Q: What does HSE06@PBE give for ordered InGa0.5Al0.5O3 (P-6m2) (uniaxially strained by +2.4% along [0001], zero transverse strain)?
A: The calculated min. direct gap is 3.537 eV.

Q: What does HSE06@PBE give for In2GaAl3N6 (P31m)?
A: The calculated min. direct gap is 2.535 eV.

Q: What does HSEsol give for ordered Sc0.75In0.25N (Cmmm)?
A: The calculated min. direct gap is 1.808 eV.

Task: estimate the DFT-r2SCAN result for SrSc2ZrO6 (Pmc21) (fixed SrSc2TiO6 cell).
Answer: calculated min. direct gap 4.346 eV